According to r2SCAN+rVV10, the (10-12) surface of Y3GeS2 (P-3m1) has an electron work function of 3.08 eV.

According to HSEsol, Ba15MnSn8Te24 (P1) (remark: the magnetic order is undecided) has a largest atomic magnetic moment of 4.56 Bohr magnetons and a magnetic polarization J of 0.03 T.

According to r²SCAN, the (10-1) surface plane of Ca3Mg9Al8Si12O48 (C2) has a surface energy σ of 1.69 J m-2.

At the r2SCAN+rVV10 level, ordered Hf0.5Ti0.5N (P4/mmm) shows a bulk modulus K of 288 GPa.